Simulation summary

Formula, Symmetry, System, measured, Method, Result
WC-type NV, P-6m2, "(11-20) surface, 8.2 Å film", NV (Fm-3m): work function 3.56 eV, PBE, WF 4.08 eV
alpha-Sn, Fd-3m, "(111) surface, 7.5 Å film, hydrogen-capped", -, PBEsol+D3, EA 4.19 eV